* SrRu₃Rh₃As₄ in P6̄m2: DFT-PBE density 9.39 g/cm³, E_hull (compound itself excluded from the hull) 68 meV atom⁻¹, cohesive energy of the solid 5.07 eV per atom, electronic density of states at the Fermi level N(E_F) 0.50 per eV per atom
* La₂IrIn in Fm3̄m: DFT-PBE total magnetic moment per atom 0.00 μB per atom
* KPbSb in P6₃/mmc: DFT-r2SCAN theoretical band gap 0.26 eV
* tetragonal sodium borohydride in P4₂/nmc: DFT-HSE06 theoretical band gap 7.62 eV
* U₉C₃P₂S₄ in P31m: DFT-r2SCAN E_form -1.15 eV per atom
* Mg5N2S2 in Ima2: DFT-r2SCAN total magnetic moment per atom 0.00 μB per atom
* β-ruthenium tetraphosphide in P1̄: DFT-r2SCAN density 4.79 g/cm³, E_hull (compound itself excluded from the hull) -45 meV atom⁻¹, cohesive energy of the solid 4.50 eV per atom; vs measured: density = 4.84 g/cm³ (h (triclinic), 298 K, X-ray density)
* double perovskite Ba₂ErRuO₆: DFT-r2SCAN density 7.39 g/cm³, E_hull (compound itself excluded from the hull) -76 meV atom⁻¹